Formula, Symmetry, Case, Theory, Remark, Result
orthorhombic CuMnOSe, #59, -, r2SCAN+rVV10, -, formation energy -1.07 eV/atom
rhombohedral FeAl2VO6, #146, start: HSE06, spin-polarised G0W0 from HSE06, -, margin from the conduction edge up to the lowest empty d level by G0W0 from HSE06 0.00 eV
CdFe4V2O12, P1, -, r2SCAN+U, -, net magnetic moment 0.00 μB/atom
In2MoO6, P42/mnm, -, DFT (r2SCAN), -, volume 12.3 Å³/atom
orthorhombic Li2Zn3P2H2, #19, -, DFT (r2SCAN), -, net magnetic moment 0.00 μB/atom
triclinic KTaS4, #1, -, hybrid DFT (HSE06), -, calculated band gap 2.26 eV
triclinic Ni2MoO6, #2, -, r2SCAN+U, -, largest atomic moment 1.64 μB; magnetisation 0.00 T; lead of parallel spins over the best other order -14 meV per magnetic atom
Sc2SiSe5, C2/m, -, r2SCAN+rVV10, -, formation energy -1.39 eV/atom
CuAgBi, P1, -, r2SCAN+rVV10, -, formation energy 0.04 eV/atom
tetragonal LaY2H6, #139, -, DFT (r2SCAN), -, calculated band gap 0.00 eV
monoclinic AuTaWTe5, #10, -, r2SCAN+rVV10, -, density 9.12 g/cm³; energy above competing phases 47 meV/atom; cohesive energy 4.31 eV/atom; states at Fermi level 0.28 per eV per atom
triclinic MoSbS4, #2, non-spin-polarized, r2SCAN+rVV10, -, formation energy -0.58 eV/atom
hexagonal thallous sulfide (Tl2S), #194, "scheme: MBD-FI, parts: layers", HSE06 without dispersion (on r2SCAN+rVV10's structures), -, exfoliation energy in HSE06 without a dispersion term 0.5 meV/Å²
cubic perovskite BaMoO3, Pm-3m, "double counting: following, bands: pbesol, kelvin: 600", "PBEsol+DMFT at 600 K, paramagnetic", -, "paramagnet's gap by DMFT 0.0 eV; mass enhancement by DMFT 1.68; electronic heat capacity coefficient γ by DMFT, per formula unit 9.0 mJ/(mol K²); paramagnet's largest lasting local moment along one axis by DMFT 0.65 μB; largest instantaneous local moment along one axis by DMFT 1.82 μB"
hexagonal NdPd3H4, #194, -, r2SCAN+rVV10, 4f levels left out, calculated band gap 0.00 eV
trigonal Hf4VC3S2, #164, -, DFT (PBEsol), -, bulk modulus 188 GPa
Cu3P, P63cm, -, r2SCAN+rVV10, -, net magnetic moment 0.00 μB/atom
tetragonal BaSrYTaO6, #86, -, DFT (r2SCAN), -, formation energy -3.46 eV/atom
Sr3Y2Sb4, P21/m, -, DFT (r2SCAN), -, density 4.92 g/cm³; energy above competing phases 69 meV/atom; cohesive energy 3.90 eV/atom; states at Fermi level 0.09 per eV per atom
orthorhombic Fe3CoB3, #63, -, DFT (r2SCAN), -, formation energy -0.17 eV/atom
monoclinic LaSbS, #11, -, r2SCAN+rVV10, -, volume 26.3 Å³/atom
monoclinic NbV2O6, #12, -, r2SCAN+U, -, volume 12.3 Å³/atom
tetragonal Ba4As2Te, #122, -, r2SCAN+rVV10, -, bulk modulus 33 GPa
orthorhombic K2CuNbSe4, #70, -, HSEsol, -, formation energy -1.06 eV/atom